Simulation summary

Task: estimate the r²SCAN result for Cs2AuI in No. 123.
Answer: lowest optical phonon at the zone centre (negative if imaginary) 36.35 cm⁻¹

Q: What does GGA-PBEsol give for ZnIn4P4Se in No. 160?
A: The lowest optical phonon at the zone centre (negative if imaginary) is 36.01 cm⁻¹.

Q: What does SevenNet-l3i5 (machine-learned potential) give for Mg2CdZnSe4 in R3m?
A: The lowest optical phonon at the zone centre (negative if imaginary) is 32.65 cm⁻¹.

Q: What does rVV10 give for Hf4Si3GeS4 in No. 121?
A: The lowest optical phonon at the zone centre (negative if imaginary) is 95.39 cm⁻¹.

Task: estimate the r²SCAN result for Ta3Pb in No. 63.
Answer: lowest optical phonon at the zone centre (negative if imaginary) 42.13 cm⁻¹

Q: What does r²SCAN+rVV10 give for CrGa2S4 in No. 164 (-1.5% biaxial strain in the (0001) plane)?
A: The lowest optical phonon at the zone centre (negative if imaginary) is -180.7 cm⁻¹.

Task: estimate the GGA-PBEsol result for Mg2PbSnTe4 in P2/m.
Answer: lowest optical phonon at the zone centre (negative if imaginary) 33.64 cm⁻¹

Task: estimate the GGA-PBEsol result for ThCdNAs in No. 166 (-0.75% uniaxial strain along [11-20]).
Answer: lowest optical phonon at the zone centre (negative if imaginary) 62.20 cm⁻¹